Crystal  System  Functional  Remark  Result
W_Zn + H near the interface of amorphous Al<sub>2</sub>O<sub>3</sub> on amorphous InGaZn<sub>4</sub>O<sub>7</sub>  6.9 Å deep in a-InGaZn<sub>4</sub>O<sub>7</sub>, measured from interface 1  r2SCAN  one site in one model; one charge is only metastable; the glass itself may hold the carrier; not checked against measurements  +5/+4 trap level above the valence band edge of amorphous InGaZn<sub>4</sub>O<sub>7</sub> 1.74 eV
Mg on Hf's site near the interface of amorphous HfO2 on amorphous InGaZn4O7  0.7 Å into the amorphous HfO2 from interface 1, at a site bonded to 5 O  r2SCAN  one site in one model; a metastable level in HSE06; involves a charge at which the stack's own anions bond to each other; not converged with the cell's size; the same calculation in HSE06 missed its lab check  +2/+1 trap level above the valence band edge of amorphous InGaZn<sub>4</sub>O<sub>7</sub> 0.61 eV